## Zr3Se4Te2, sheet
r²SCAN results
electron affinity: 5.01 eV

## AsSe<sub>2</sub> in C2/m, 2D sheet, 1 layer
HSE06+D3 results
electron affinity: 3.89 eV

## (010) ordered Zr<sub>0.75</sub>Ti<sub>0.25</sub>O<sub>2</sub> surface in Cmmm, 10.2 Å film
GGA-PBEsol results
electron affinity: 5.11 eV

## MgHg2Zn2Te5 in I-4m2, (100) surface, 4.5 Å film
GGA-PBEsol results
electron affinity: 3.64 eV